Simulation summary

amorphous SiO2 film surface with an areal OH density of 4.1/nm², reaction O-H* + RuO4 → O-RuO3(OH)* at a full inhibitor layer of butyl(dimethylamino)dimethylsilane (bound by SiMe2(nBu)(NMe2) + H* → SiC6H15* + C2H7N; 2.1 per nm²), slab cell with a surface area of 1.45 nm² by r2SCAN+rVV10 (remark: one patch of a glass that a learned potential made; the slab has a lower form) => reacting H-O distance at the transition state (shorter of two) 1.07 Å, transition-state H-O distance of the reacting pairs, longer of the two 1.43 Å, interatomic distance between the reacting ruthenium and oxygen atoms at the transition state 2.33 Å
a-InGaZnO4 model prepared by cooling at 3 K/ps, Ga atom (neighbours O at 1.83, 1.86 and 1.86 Å; H at 1.61 Å; nearest metal Zn at 2.85 Å; 1.61 Å from the defect) at an O vacancy holding one H (charge -1; as H on metal; the missing O was bonded to 1 Ga and 2 Zn; nearest metals Ga at 1.8 Å, Zn at 2.0 Å, Zn at 2.7 Å, Ga at 3.0 Å and Ga at 3.3 Å) by r²SCAN (remark: not checked against measurements; a learned potential made the glass; metals trap two of the electrons, and in HSE06 such forms are almost never as stable as charge +1; includes a lasting rearrangement of the glass; without the cell's charged background, about 0.2 eV higher per unit of positive charge; with the core hole its sign may differ) => initial-state Ga 1s core-level shift (CLS) from the mean Ga binding energy in the defect-free film 0.33 eV, initial-state Ga 1s core-level binding energy shift relative to the same atom in the defect-free structure 0.54 eV